Relaxed structures from a DFT study of the bcc Mo(001) / 6.7 C atoms per nm² / bcc Mo(001) junction

They can include metastable forms and reference structures, such as a clean host or a free molecule. Learned potentials proposed many of the starting structures, and made any amorphous part.

The stack (C4Mo84), relaxed in r2SCAN under constraints:
88
Lattice="7.0454 0 0 2.8181 8.4544 0 0 0 35" pbc="T T F"
Mo 4.932 0.705 6.5
Mo 0.705 2.114 6.5
Mo 3.523 3.523 6.5
Mo 6.341 4.932 6.5
Mo 2.114 6.341 6.5
Mo 4.932 7.75 6.5
Mo 0 0 8.075
Mo 2.818 1.409 8.075
Mo 5.636 2.818 8.075
Mo 1.409 4.227 8.075
Mo 4.227 5.636 8.075
Mo 7.045 7.045 8.075
Mo 4.932 0.705 9.651
Mo 0.705 2.114 9.651
Mo 3.523 3.523 9.651
Mo 6.341 4.932 9.651
Mo 2.114 6.341 9.651
Mo 4.932 7.75 9.651
Mo 2.822 1.4 11.235
Mo 5.643 2.809 11.175
Mo 1.41 4.227 11.181
Mo 4.22 5.646 11.175
Mo 7.04 7.053 11.239
Mo 2.818 8.452 11.241
Mo 0.718 2.072 12.774
Mo 3.51 3.501 12.776
Mo 6.345 4.958 12.78
Mo 9.151 6.387 12.821
Mo 4.924 0.678 12.861
Mo 4.943 7.77 12.873
Mo 5.617 2.817 14.149
Mo 8.458 4.247 14.165
Mo 4.235 5.639 14.172
Mo 2.816 1.389 14.474
Mo 7.058 7.054 14.503
Mo 2.817 8.447 14.478
Mo 7.699 2.248 15.903
Mo 4.938 0.738 16.178
C 5.601 2.818 16.182
Mo 3.581 3.564 16.221
C 1.422 4.257 16.19
Mo 6.296 4.898 16.187
C 4.23 5.619 16.206
Mo 2.122 6.266 16.197
Mo 4.935 7.653 16.209
Mo 0.044 0.01 17.89
Mo 2.789 1.35 17.87
C 0.74 2.01 17.899
Mo 7.085 7.028 17.883
Mo 5.716 2.723 18.199
Mo 1.405 4.075 18.182
Mo 4.262 5.594 18.226
Mo 4.954 0.622 19.585
Mo 3.555 3.437 19.649
Mo 2.122 6.303 19.578
Mo 4.968 7.716 19.594
Mo 6.369 4.899 19.652
Mo 0.736 2.025 19.923
Mo 2.875 1.333 21.214
Mo 4.25 5.585 21.237
Mo 7.065 6.989 21.173
Mo 2.831 8.358 21.209
Mo 5.641 2.766 21.27
Mo 1.445 4.196 21.26
Mo 4.96 0.634 22.798
Mo 3.544 3.464 22.808
Mo 6.366 4.881 22.8
Mo 2.141 6.283 22.796
Mo 4.96 7.689 22.795
Mo 0.727 2.052 22.863
Mo 2.845 1.348 24.381
Mo 5.663 2.757 24.381
Mo 1.436 4.166 24.381
Mo 4.254 5.575 24.381
Mo 7.072 6.984 24.381
Mo 2.845 8.393 24.381
Mo 4.959 0.644 25.956
Mo 0.732 2.053 25.956
Mo 3.55 3.462 25.956
Mo 6.368 4.871 25.956
Mo 2.141 6.28 25.956
Mo 4.959 7.689 25.956
Mo 2.845 1.348 27.531
Mo 5.663 2.757 27.531
Mo 1.436 4.166 27.531
Mo 4.254 5.575 27.531
Mo 7.072 6.984 27.531
Mo 2.845 8.393 27.531

The stack (C4Mo84), relaxed in r2SCAN under constraints:
88
Lattice="7.0454 0 0 2.8181 8.4544 0 0 0 35" pbc="T T F"
Mo 4.932 0.705 6.5
Mo 0.705 2.114 6.5
Mo 3.523 3.523 6.5
Mo 6.341 4.932 6.5
Mo 2.114 6.341 6.5
Mo 4.932 7.75 6.5
Mo 0 0 8.075
Mo 2.818 1.409 8.075
Mo 5.636 2.818 8.075
Mo 1.409 4.227 8.075
Mo 4.227 5.636 8.075
Mo 7.045 7.045 8.075
Mo 4.932 0.705 9.651
Mo 0.705 2.114 9.651
Mo 3.523 3.523 9.651
Mo 6.341 4.932 9.651
Mo 2.114 6.341 9.651
Mo 4.932 7.75 9.651
Mo 7.04 0.005 11.236
Mo 2.819 1.407 11.241
Mo 5.64 2.811 11.237
Mo 1.414 4.219 11.177
Mo 4.227 5.638 11.181
Mo 7.041 7.053 11.178
Mo 0.696 2.087 12.796
Mo 3.532 3.49 12.817
Mo 6.332 4.909 12.782
Mo 2.124 6.372 12.779
Mo 4.92 7.78 12.835
Mo 4.941 0.722 12.862
Mo 8.447 4.239 14.153
Mo 4.225 5.633 14.189
Mo 7.058 7.045 14.179
Mo 0.009 0.01 14.474
Mo 2.837 1.4 14.46
Mo 5.609 2.812 14.469
Mo 7.78 2.215 15.874
Mo 4.895 0.619 16.208
Mo 3.529 3.588 16.201
C 1.425 4.258 16.195
Mo 6.363 4.991 16.215
C 4.22 5.621 16.215
Mo 9.126 6.282 16.198
C 7.043 7.034 16.212
Mo 4.937 7.642 16.215
Mo 0.012 0.038 17.894
Mo 2.761 1.388 17.895
C 7.716 2.035 17.877
Mo 5.642 2.735 17.898
Mo 8.38 4.07 18.202
Mo 4.221 5.586 18.227
Mo 7.04 7.032 18.234
Mo 4.919 0.68 19.604
Mo 3.512 3.445 19.618
Mo 9.141 6.299 19.633
Mo 4.903 7.732 19.636
Mo 6.31 4.866 19.674
Mo 7.717 2.043 19.903
Mo 2.82 1.352 21.22
Mo 5.594 2.774 21.234
Mo 7.018 6.999 21.249
Mo 9.828 8.377 21.231
Mo 8.44 4.2 21.277
Mo 4.207 5.589 21.25
Mo 4.913 0.652 22.811
Mo 3.494 3.472 22.812
Mo 6.315 4.884 22.819
Mo 9.138 6.292 22.814
Mo 4.911 7.7 22.812
Mo 7.726 2.062 22.871
Mo 2.795 1.359 24.395
Mo 5.613 2.768 24.395
Mo 8.431 4.177 24.395
Mo 4.204 5.586 24.395
Mo 7.022 6.995 24.395
Mo 9.84 8.404 24.395
Mo 4.908 0.654 25.97
Mo 7.727 2.063 25.97
Mo 3.499 3.473 25.97
Mo 6.318 4.882 25.97
Mo 9.136 6.291 25.97
Mo 4.908 7.7 25.97
Mo 2.795 1.359 27.545
Mo 5.613 2.768 27.545
Mo 8.431 4.177 27.545
Mo 4.204 5.586 27.545
Mo 7.022 6.995 27.545
Mo 9.84 8.404 27.545

The stack (C4Mo84), relaxed in r2SCAN under constraints:
88
Lattice="7.0454 0 0 2.8181 8.4544 0 0 0 35" pbc="T T F"
Mo 4.932 0.705 6.5
Mo 0.705 2.114 6.5
Mo 3.523 3.523 6.5
Mo 6.341 4.932 6.5
Mo 2.114 6.341 6.5
Mo 4.932 7.75 6.5
Mo 0 0 8.075
Mo 2.818 1.409 8.075
Mo 5.636 2.818 8.075
Mo 1.409 4.227 8.075
Mo 4.227 5.636 8.075
Mo 7.045 7.045 8.075
Mo 4.932 0.705 9.651
Mo 0.705 2.114 9.651
Mo 3.523 3.523 9.651
Mo 6.341 4.932 9.651
Mo 2.114 6.341 9.651
Mo 4.932 7.75 9.651
Mo 2.817 1.4 11.231
Mo 5.644 2.808 11.166
Mo 8.453 4.228 11.171
Mo 4.228 5.645 11.171
Mo 7.047 7.054 11.243
Mo 9.861 8.453 11.251
Mo 4.914 0.689 12.845
Mo 0.709 2.076 12.815
Mo 3.517 3.501 12.769
Mo 6.353 4.956 12.766
Mo 9.156 6.373 12.806
Mo 4.941 7.77 12.85
Mo 5.629 2.818 14.137
Mo 4.268 5.655 14.148
Mo 1.415 4.228 14.155
Mo 2.755 1.382 14.461
Mo 7.107 7.08 14.537
Mo 9.811 8.423 14.545
Mo 4.773 1.048 16.177
Mo 7.71 2.161 16.19
C 5.668 2.925 16.172
Mo 3.571 3.547 16.177
C 1.418 4.084 16.173
Mo 6.351 4.884 16.187
C 4.358 5.589 16.172
Mo 2.291 5.973 16.183
Mo 4.918 7.706 16.184
C 8.443 7.727 16.174
Mo 7.106 7.079 17.793
Mo 9.816 8.422 17.778
Mo 2.757 1.377 17.869
Mo 5.639 2.817 18.201
Mo 1.415 4.223 18.184
Mo 4.273 5.66 18.189
Mo 4.917 0.688 19.519
Mo 4.945 7.77 19.522
Mo 0.711 2.075 19.551
Mo 3.521 3.501 19.59
Mo 6.358 4.955 19.599
Mo 9.16 6.372 19.556
Mo 2.82 1.399 21.109
Mo 7.052 7.054 21.099
Mo 2.819 8.452 21.086
Mo 5.644 2.808 21.175
Mo 1.412 4.228 21.173
Mo 4.234 5.644 21.171
Mo 4.932 0.699 22.699
Mo 0.706 2.105 22.707
Mo 3.524 3.517 22.713
Mo 6.347 4.936 22.716
Mo 2.121 6.346 22.706
Mo 4.937 7.754 22.702
Mo 0.004 -0.001 24.284
Mo 2.822 1.409 24.284
Mo 5.64 2.818 24.284
Mo 1.413 4.227 24.284
Mo 4.231 5.636 24.284
Mo 7.049 7.045 24.284
Mo 4.936 0.704 25.859
Mo 0.709 2.113 25.859
Mo 3.527 3.522 25.859
Mo 6.345 4.931 25.859
Mo 2.118 6.34 25.859
Mo 4.936 7.749 25.859
Mo 0.004 -0.001 27.434
Mo 2.822 1.409 27.434
Mo 5.64 2.818 27.434
Mo 1.413 4.227 27.434
Mo 4.231 5.636 27.434
Mo 7.049 7.045 27.434

The stack (C4Mo84), relaxed in r2SCAN under constraints:
88
Lattice="7.0454 0 0 2.8181 8.4544 0 0 0 35" pbc="T T F"
Mo 4.932 0.705 6.5
Mo 0.705 2.114 6.5
Mo 3.523 3.523 6.5
Mo 6.341 4.932 6.5
Mo 2.114 6.341 6.5
Mo 4.932 7.75 6.5
Mo 0 0 8.075
Mo 2.818 1.409 8.075
Mo 5.636 2.818 8.075
Mo 1.409 4.227 8.075
Mo 4.227 5.636 8.075
Mo 7.045 7.045 8.075
Mo 4.932 0.705 9.651
Mo 0.705 2.114 9.651
Mo 3.523 3.523 9.651
Mo 6.341 4.932 9.651
Mo 2.114 6.341 9.651
Mo 4.932 7.75 9.651
Mo -0.001 0 11.229
Mo 2.816 1.409 11.181
Mo 5.634 2.819 11.232
Mo 1.408 4.227 11.229
Mo 4.225 5.636 11.181
Mo 7.043 7.046 11.232
Mo 7.724 2.122 12.787
Mo 3.524 3.522 12.79
Mo 9.133 6.349 12.787
Mo 4.933 7.749 12.79
Mo 4.959 0.696 12.851
Mo 6.368 4.923 12.851
Mo 2.826 1.405 14.166
Mo 4.235 5.632 14.166
Mo 7.041 0 14.391
Mo 8.45 4.228 14.391
Mo 5.627 2.82 14.451
Mo 7.036 7.048 14.451
Mo 0.77 2.092 15.892
Mo 2.179 6.32 15.892
Mo 3.519 3.525 16.135
Mo 4.928 7.752 16.135
Mo 4.84 0.735 16.203
C 2.833 1.405 16.179
Mo 6.25 4.963 16.203
C 4.242 5.632 16.179
Mo 6.973 0.024 17.926
C 7.659 2.144 17.883
Mo 5.651 2.814 17.858
Mo 8.382 4.252 17.926
C 9.068 6.371 17.882
Mo 7.061 7.041 17.858
Mo 2.677 1.456 18.169
Mo 4.086 5.684 18.169
Mo 4.865 0.729 19.61
Mo 6.274 4.956 19.61
Mo 3.451 3.548 19.67
Mo 4.86 7.776 19.67
Mo 7.666 2.144 19.895
Mo 9.075 6.371 19.895
Mo 5.533 2.853 21.21
Mo 6.942 7.08 21.21
Mo 6.968 0.027 21.271
Mo 2.768 1.427 21.274
Mo 8.377 4.254 21.271
Mo 4.177 5.654 21.274
Mo 4.858 0.73 22.829
Mo 3.448 3.549 22.832
Mo 6.267 4.958 22.829
Mo 4.857 7.776 22.832
Mo 7.677 2.14 22.88
Mo 9.086 6.367 22.88
Mo 6.971 0.026 24.41
Mo 2.743 1.435 24.41
Mo 5.562 2.844 24.41
Mo 8.38 4.254 24.41
Mo 4.152 5.663 24.41
Mo 6.971 7.072 24.41
Mo 4.857 0.731 25.985
Mo 7.675 2.14 25.985
Mo 3.448 3.549 25.985
Mo 6.266 4.958 25.985
Mo 9.084 6.367 25.985
Mo 4.857 7.776 25.985
Mo 6.971 0.026 27.56
Mo 2.743 1.435 27.56
Mo 5.562 2.844 27.56
Mo 8.38 4.254 27.56
Mo 4.152 5.663 27.56
Mo 6.971 7.072 27.56

The stack (C4Mo84), relaxed in r2SCAN under constraints:
88
Lattice="7.0454 0 0 2.8181 8.4544 0 0 0 35" pbc="T T F"
Mo 4.932 0.705 6.5
Mo 0.705 2.114 6.5
Mo 3.523 3.523 6.5
Mo 6.341 4.932 6.5
Mo 2.114 6.341 6.5
Mo 4.932 7.75 6.5
Mo 0 0 8.075
Mo 2.818 1.409 8.075
Mo 5.636 2.818 8.075
Mo 1.409 4.227 8.075
Mo 4.227 5.636 8.075
Mo 7.045 7.045 8.075
Mo 4.932 0.705 9.651
Mo 0.705 2.114 9.651
Mo 3.523 3.523 9.651
Mo 6.341 4.932 9.651
Mo 2.114 6.341 9.651
Mo 4.932 7.75 9.651
Mo 0.005 0.002 11.23
Mo 2.813 1.407 11.23
Mo 5.634 2.814 11.225
Mo 8.451 4.223 11.221
Mo 4.23 5.641 11.221
Mo 7.048 7.05 11.225
Mo 7.741 2.104 12.83
Mo 3.519 3.516 12.751
Mo 6.341 4.932 12.784
Mo 2.118 6.347 12.751
Mo 4.94 7.759 12.83
Mo 4.932 0.704 12.854
Mo 8.43 4.204 14.345
Mo 4.252 5.659 14.345
Mo 0.016 0.014 14.39
Mo 2.802 1.395 14.39
Mo 5.635 2.81 14.373
Mo 7.046 7.054 14.373
Mo 3.505 3.519 15.709
Mo 2.132 6.344 15.709
Mo 6.341 4.932 15.903
Mo 7.634 2.07 16.098
Mo 5.047 7.793 16.097
Mo 4.932 0.704 16.189
C 6.32 1.42 17.724
Mo 2.668 1.76 17.714
Mo 5.47 3.203 17.714
C 3.431 3.707 17.725
Mo 8.423 4.238 17.724
Mo 4.259 5.625 17.724
C 2.205 6.157 17.725
Mo 7.212 6.661 17.714
Mo 2.969 8.103 17.714
C 6.361 8.443 17.724
Mo 4.932 0.704 19.281
Mo 7.634 2.07 19.359
Mo 5.048 7.793 19.359
Mo 6.341 4.932 19.555
Mo 3.505 3.52 19.746
Mo 2.131 6.343 19.746
Mo 0.014 0.012 21.04
Mo 2.804 1.397 21.04
Mo 5.636 2.808 21.055
Mo 8.43 4.203 21.089
Mo 4.252 5.66 21.089
Mo 7.046 7.055 21.055
Mo 4.932 0.704 22.604
Mo 7.743 2.104 22.622
Mo 4.938 7.759 22.622
Mo 3.52 3.515 22.701
Mo 6.341 4.931 22.667
Mo 2.116 6.348 22.701
Mo 0 0 24.211
Mo 2.818 1.409 24.211
Mo 5.636 2.818 24.211
Mo 1.409 4.227 24.211
Mo 4.227 5.636 24.211
Mo 7.045 7.045 24.211
Mo 4.932 0.704 25.786
Mo 0.705 2.113 25.786
Mo 3.523 3.522 25.786
Mo 6.341 4.931 25.786
Mo 2.114 6.341 25.786
Mo 4.932 7.75 25.786
Mo 0 0 27.361
Mo 2.818 1.409 27.361
Mo 5.636 2.818 27.361
Mo 1.409 4.227 27.361
Mo 4.227 5.636 27.361
Mo 7.045 7.045 27.361

The stack (C4Mo84), relaxed in r2SCAN under constraints:
88
Lattice="7.0454 0 0 2.8181 8.4544 0 0 0 35" pbc="T T F"
Mo 4.932 0.705 6.5
Mo 0.705 2.114 6.5
Mo 3.523 3.523 6.5
Mo 6.341 4.932 6.5
Mo 2.114 6.341 6.5
Mo 4.932 7.75 6.5
Mo 0 0 8.075
Mo 2.818 1.409 8.075
Mo 5.636 2.818 8.075
Mo 1.409 4.227 8.075
Mo 4.227 5.636 8.075
Mo 7.045 7.045 8.075
Mo 4.932 0.705 9.651
Mo 0.705 2.114 9.651
Mo 3.523 3.523 9.651
Mo 6.341 4.932 9.651
Mo 2.114 6.341 9.651
Mo 4.932 7.75 9.651
Mo 2.82 1.403 11.231
Mo 5.639 2.813 11.168
Mo 1.411 4.231 11.225
Mo 4.228 5.641 11.172
Mo 7.044 7.05 11.237
Mo 2.818 8.45 11.235
Mo 4.921 0.673 12.846
Mo 0.723 2.094 12.771
Mo 3.487 3.513 12.787
Mo 6.373 4.951 12.788
Mo 9.147 6.356 12.828
Mo 4.946 7.772 12.857
Mo 5.619 2.816 14.107
Mo 4.238 5.645 14.14
Mo 2.808 1.409 14.449
Mo 1.415 4.243 14.403
Mo 2.815 8.436 14.409
Mo 7.073 7.03 14.482
Mo 7.629 2.144 15.821
Mo 6.274 4.892 16.047
C 5.571 2.806 16.133
Mo 3.592 3.569 16.1
Mo 2.236 6.327 16.109
Mo 4.903 0.737 16.181
C 4.281 5.646 16.17
Mo 4.998 7.687 16.235
Mo 0.051 0.042 17.816
Mo 2.66 1.72 17.766
C 7.683 2.141 17.839
Mo 7.273 6.677 17.787
C 6.404 8.438 17.799
Mo 1.402 4.186 17.881
Mo 5.712 2.803 18.147
Mo 4.288 5.598 18.186
Mo 4.921 0.647 19.471
Mo 5.036 7.765 19.48
Mo 3.553 3.504 19.614
Mo 2.203 6.342 19.563
Mo 6.397 4.907 19.651
Mo 0.725 2.071 19.857
Mo 7.101 7.016 21.127
Mo 2.861 8.412 21.15
Mo 2.886 1.382 21.16
Mo 5.655 2.808 21.223
Mo 1.468 4.225 21.174
Mo 4.276 5.629 21.198
Mo 4.978 0.677 22.724
Mo 2.168 6.326 22.745
Mo 4.985 7.733 22.722
Mo 0.745 2.09 22.807
Mo 3.565 3.503 22.757
Mo 6.386 4.92 22.761
Mo 2.866 1.39 24.32
Mo 5.684 2.799 24.32
Mo 1.457 4.209 24.32
Mo 4.275 5.618 24.32
Mo 7.094 7.027 24.32
Mo 2.866 8.436 24.32
Mo 4.98 0.686 25.895
Mo 0.753 2.095 25.895
Mo 3.571 3.504 25.895
Mo 6.389 4.913 25.895
Mo 2.162 6.322 25.895
Mo 4.98 7.731 25.895
Mo 2.866 1.39 27.47
Mo 5.684 2.799 27.47
Mo 1.457 4.209 27.47
Mo 4.275 5.618 27.47
Mo 7.094 7.027 27.47
Mo 2.866 8.436 27.47

The stack (C4Mo84), relaxed in r2SCAN under constraints:
88
Lattice="7.0454 0 0 2.8181 8.4544 0 0 0 35" pbc="T T F"
Mo 4.932 0.705 6.5
Mo 0.705 2.114 6.5
Mo 3.523 3.523 6.5
Mo 6.341 4.932 6.5
Mo 2.114 6.341 6.5
Mo 4.932 7.75 6.5
Mo 0 0 8.075
Mo 2.818 1.409 8.075
Mo 5.636 2.818 8.075
Mo 1.409 4.227 8.075
Mo 4.227 5.636 8.075
Mo 7.045 7.045 8.075
Mo 4.932 0.705 9.651
Mo 0.705 2.114 9.651
Mo 3.523 3.523 9.651
Mo 6.341 4.932 9.651
Mo 2.114 6.341 9.651
Mo 4.932 7.75 9.651
Mo 7.044 0 11.238
Mo 2.819 1.408 11.238
Mo 5.636 2.818 11.178
Mo 8.453 4.227 11.238
Mo 4.228 5.636 11.238
Mo 7.045 7.045 11.178
Mo 4.932 0.704 12.747
Mo 6.341 4.931 12.747
Mo 0.726 2.107 12.837
Mo 3.501 3.528 12.837
Mo 2.135 6.334 12.837
Mo 4.91 7.755 12.837
Mo 5.636 2.817 14.144
Mo 7.045 7.045 14.144
Mo 2.794 1.416 14.456
Mo 1.433 4.219 14.456
Mo 4.203 5.643 14.456
Mo 2.843 8.447 14.456
Mo 4.932 0.704 15.881
Mo 6.341 4.931 15.881
Mo 7.712 2.126 16.149
C 5.637 2.819 16.148
Mo 3.561 3.51 16.149
Mo 9.121 6.353 16.149
C 7.046 7.046 16.148
Mo 4.97 7.738 16.149
Mo 7.007 0.012 17.903
C 4.932 0.705 17.904
Mo 2.857 1.397 17.903
Mo 8.416 4.239 17.903
C 6.341 4.933 17.904
Mo 4.266 5.624 17.903
Mo 5.636 2.818 18.17
Mo 7.045 7.045 18.17
Mo 0.729 2.106 19.595
Mo 3.498 3.53 19.595
Mo 2.138 6.333 19.595
Mo 4.907 7.757 19.595
Mo 4.932 0.704 19.907
Mo 6.341 4.931 19.907
Mo 2.796 1.415 21.214
Mo 1.431 4.221 21.214
Mo 4.206 5.642 21.214
Mo 2.84 8.448 21.214
Mo 5.636 2.818 21.305
Mo 7.045 7.045 21.305
Mo 7.749 2.114 22.813
Mo 3.524 3.522 22.813
Mo 9.158 6.341 22.813
Mo 4.933 7.749 22.813
Mo 4.932 0.704 22.873
Mo 6.341 4.932 22.873
Mo 0 0 24.4
Mo 2.818 1.409 24.4
Mo 5.636 2.818 24.4
Mo 1.409 4.227 24.4
Mo 4.227 5.636 24.4
Mo 7.045 7.046 24.4
Mo 4.932 0.705 25.975
Mo 0.705 2.114 25.975
Mo 3.523 3.523 25.975
Mo 6.341 4.932 25.975
Mo 2.114 6.341 25.975
Mo 4.932 7.75 25.975
Mo 0 0 27.551
Mo 2.818 1.409 27.551
Mo 5.636 2.818 27.551
Mo 1.409 4.227 27.551
Mo 4.227 5.636 27.551
Mo 7.045 7.046 27.551

The stack (C4Mo84), relaxed in r2SCAN under constraints:
88
Lattice="7.0454 0 0 2.8181 8.4544 0 0 0 35" pbc="T T F"
Mo 4.932 0.705 6.5
Mo 0.705 2.114 6.5
Mo 3.523 3.523 6.5
Mo 6.341 4.932 6.5
Mo 2.114 6.341 6.5
Mo 4.932 7.75 6.5
Mo 0 0 8.075
Mo 2.818 1.409 8.075
Mo 5.636 2.818 8.075
Mo 1.409 4.227 8.075
Mo 4.227 5.636 8.075
Mo 7.045 7.045 8.075
Mo 4.932 0.705 9.651
Mo 0.705 2.114 9.651
Mo 3.523 3.523 9.651
Mo 6.341 4.932 9.651
Mo 2.114 6.341 9.651
Mo 4.932 7.75 9.651
Mo 2.811 1.378 11.225
Mo 5.663 2.81 11.224
Mo 8.43 4.244 11.229
Mo 4.237 5.667 11.227
Mo 7.046 7.042 11.252
Mo 2.816 8.446 11.25
Mo 3.517 3.536 12.579
Mo 4.941 0.695 12.79
Mo 0.708 2.113 12.784
Mo 6.343 4.937 12.85
Mo 2.113 6.337 12.864
Mo 4.937 7.742 12.856
Mo 2.839 1.463 14.424
Mo 5.579 2.855 14.418
Mo 1.425 4.231 14.446
Mo 7.047 7.015 14.445
Mo 2.838 8.412 14.423
Mo 4.222 5.608 14.492
C 3.51 3.546 14.57
Mo 4.95 0.663 15.817
Mo 7.711 2.094 15.808
Mo 6.347 4.946 16.101
Mo 4.95 7.785 16.054
Mo 2.115 6.299 16.22
Mo 3.52 3.619 16.545
Mo 0.015 0.037 17.805
C 4.936 0.693 17.814
Mo 2.797 1.375 17.827
C 0.664 1.992 17.813
Mo 8.1 4.039 17.833
Mo 4.553 5.88 17.842
Mo 7.107 7.152 17.801
Mo 5.575 2.7 17.852
C 2.772 5.019 17.938
Mo 2.117 6.32 19.469
Mo 3.486 3.602 19.565
Mo 6.339 4.966 19.566
Mo 4.942 7.8 19.597
Mo 4.911 0.719 19.821
Mo 7.748 2.121 19.831
Mo 4.229 5.683 21.114
Mo 2.811 1.445 21.187
Mo 5.602 2.878 21.171
Mo 8.44 4.276 21.161
Mo 7.036 7.057 21.151
Mo 2.821 8.453 21.169
Mo 3.506 3.563 22.738
Mo 6.328 4.965 22.741
Mo 9.153 6.364 22.723
Mo 4.927 0.732 22.794
Mo 7.739 2.148 22.8
Mo 4.927 7.775 22.758
Mo 7.036 0.033 24.315
Mo 2.809 1.443 24.315
Mo 5.627 2.852 24.315
Mo 8.445 4.261 24.315
Mo 4.218 5.67 24.315
Mo 7.036 7.079 24.315
Mo 4.923 0.738 25.89
Mo 7.741 2.147 25.89
Mo 3.513 3.556 25.89
Mo 6.332 4.965 25.89
Mo 9.15 6.374 25.89
Mo 4.923 7.783 25.89
Mo 7.036 0.033 27.466
Mo 2.809 1.443 27.466
Mo 5.627 2.852 27.466
Mo 8.445 4.261 27.466
Mo 4.218 5.67 27.466
Mo 7.036 7.079 27.466

The stack (C4Mo84), relaxed in r2SCAN under constraints:
88
Lattice="7.0454 0 0 2.8181 8.4544 0 0 0 35" pbc="T T F"
Mo 4.932 0.705 6.5
Mo 0.705 2.114 6.5
Mo 3.523 3.523 6.5
Mo 6.341 4.932 6.5
Mo 2.114 6.341 6.5
Mo 4.932 7.75 6.5
Mo 0 0 8.075
Mo 2.818 1.409 8.075
Mo 5.636 2.818 8.075
Mo 1.409 4.227 8.075
Mo 4.227 5.636 8.075
Mo 7.045 7.045 8.075
Mo 4.932 0.705 9.651
Mo 0.705 2.114 9.651
Mo 3.523 3.523 9.651
Mo 6.341 4.932 9.651
Mo 2.114 6.341 9.651
Mo 4.932 7.75 9.651
Mo 7.041 0.003 11.217
Mo 2.819 1.409 11.231
Mo 5.639 2.815 11.217
Mo 1.414 4.229 11.234
Mo 4.228 5.639 11.158
Mo 7.045 7.047 11.24
Mo 4.926 0.698 12.846
Mo 0.704 2.11 12.761
Mo 3.512 3.499 12.79
Mo 6.351 4.922 12.795
Mo 9.148 6.358 12.785
Mo 4.955 7.778 12.818
Mo 4.229 5.661 14.097
Mo 7.045 0.015 14.346
Mo 5.601 2.788 14.348
Mo 2.834 1.406 14.425
Mo 8.437 4.263 14.42
Mo 7.09 7.009 14.473
Mo 7.704 2.087 15.745
Mo 3.5 3.563 16.048
C 7.825 5.552 16.024
Mo 4.902 0.703 16.146
Mo 6.04 4.752 16.058
C 4.272 5.696 16.12
Mo 2.463 6.554 16.126
Mo 5.041 7.768 16.196
Mo 2.629 1.747 17.735
C 7.634 2.219 17.748
Mo 8.423 4.23 17.716
Mo 7.231 6.714 17.729
C 3.564 0.02 17.785
Mo 7.061 0.105 17.8
Mo 5.641 2.82 17.804
Mo 4.261 5.613 18.132
Mo 4.893 0.693 19.394
Mo 5.008 7.797 19.425
Mo 3.534 3.529 19.522
Mo 6.364 4.919 19.54
Mo 2.163 6.375 19.482
Mo 7.742 2.136 19.758
Mo 7.073 7.049 21.025
Mo 0.013 0 21.067
Mo 2.85 1.423 21.077
Mo 5.631 2.837 21.083
Mo 1.436 4.267 21.074
Mo 4.254 5.661 21.112
Mo 4.949 0.718 22.629
Mo 2.138 6.365 22.648
Mo 4.955 7.768 22.628
Mo 0.718 2.125 22.708
Mo 3.537 3.539 22.657
Mo 6.357 4.952 22.661
Mo 0.02 0.016 24.22
Mo 2.838 1.425 24.22
Mo 5.656 2.834 24.22
Mo 1.429 4.243 24.22
Mo 4.247 5.652 24.22
Mo 7.065 7.061 24.22
Mo 4.951 0.72 25.796
Mo 0.724 2.13 25.796
Mo 3.542 3.539 25.796
Mo 6.36 4.948 25.796
Mo 2.133 6.357 25.796
Mo 4.951 7.766 25.796
Mo 0.02 0.016 27.371
Mo 2.838 1.425 27.371
Mo 5.656 2.834 27.371
Mo 1.429 4.243 27.371
Mo 4.247 5.652 27.371
Mo 7.065 7.061 27.371

The stack (C4Mo84), relaxed in r2SCAN under constraints:
88
Lattice="7.0454 0 0 2.8181 8.4544 0 0 0 35" pbc="T T F"
Mo 4.932 0.705 6.5
Mo 0.705 2.114 6.5
Mo 3.523 3.523 6.5
Mo 6.341 4.932 6.5
Mo 2.114 6.341 6.5
Mo 4.932 7.75 6.5
Mo 0 0 8.075
Mo 2.818 1.409 8.075
Mo 5.636 2.818 8.075
Mo 1.409 4.227 8.075
Mo 4.227 5.636 8.075
Mo 7.045 7.045 8.075
Mo 4.932 0.705 9.651
Mo 0.705 2.114 9.651
Mo 3.523 3.523 9.651
Mo 6.341 4.932 9.651
Mo 2.114 6.341 9.651
Mo 4.932 7.75 9.651
Mo 2.82 1.399 11.236
Mo 5.636 2.813 11.168
Mo 8.452 4.232 11.167
Mo 4.221 5.645 11.211
Mo 7.051 7.052 11.234
Mo 2.822 8.452 11.243
Mo 4.919 0.68 12.823
Mo 0.711 2.081 12.766
Mo 3.507 3.528 12.76
Mo 6.331 4.96 12.798
Mo 2.132 6.382 12.816
Mo 4.947 7.729 12.869
Mo 5.57 2.82 14.124
Mo 1.43 4.26 14.131
Mo 4.209 5.624 14.373
Mo 0.038 0.007 14.501
Mo 2.781 1.382 14.455
Mo 7.107 7.06 14.452
Mo 7.576 2.448 15.915
C 1.441 0.677 16.011
Mo 4.934 0.737 16.141
C 5.507 2.881 16.146
Mo 3.518 3.568 16.171
C 8.435 4.364 16.154
Mo 6.312 4.925 16.163
Mo 2.124 6.304 16.159
Mo 5.1 7.392 16.18
Mo 2.704 1.396 17.742
Mo 0.082 0.092 17.761
C 7.716 2.153 17.912
Mo 4.208 5.609 17.931
Mo 7.125 7.073 17.863
Mo 5.654 2.786 18.154
Mo 1.403 4.157 18.153
Mo 4.918 0.69 19.536
Mo 2.125 6.372 19.496
Mo 4.942 7.741 19.49
Mo 3.527 3.515 19.59
Mo 6.329 4.969 19.554
Mo 0.705 2.087 19.889
Mo 2.85 1.388 21.131
Mo 4.225 5.649 21.113
Mo 7.049 7.047 21.095
Mo 2.81 8.413 21.135
Mo 5.609 2.83 21.203
Mo 1.424 4.264 21.194
Mo 4.933 0.695 22.721
Mo 3.519 3.53 22.733
Mo 6.341 4.948 22.716
Mo 2.117 6.348 22.715
Mo 4.935 7.748 22.715
Mo 7.744 2.117 22.795
Mo 0.002 0.002 24.3
Mo 2.82 1.411 24.3
Mo 5.638 2.82 24.3
Mo 1.411 4.229 24.3
Mo 4.229 5.638 24.3
Mo 7.047 7.047 24.3
Mo 4.934 0.706 25.876
Mo 0.707 2.115 25.876
Mo 3.525 3.524 25.876
Mo 6.343 4.933 25.876
Mo 2.116 6.343 25.876
Mo 4.934 7.752 25.876
Mo 0.002 0.002 27.451
Mo 2.82 1.411 27.451
Mo 5.638 2.82 27.451
Mo 1.411 4.229 27.451
Mo 4.229 5.638 27.451
Mo 7.047 7.047 27.451
